Calculated properties

fluorite plutonium dioxide, substitutional N impurity at the O site, 1 of 16 replaced
functional: r2SCAN
remark: doubtful: the cells may be in different spin or electronic states, so their differences needn't come from the stated change
density of states within about 0.4 eV of the Fermi energy: 0.377 states/eV per atom

IrZr2P (010) (P21/m, no. 11), 7.6 Å slab
functional: HSE06
computed energy gap: 0.00 eV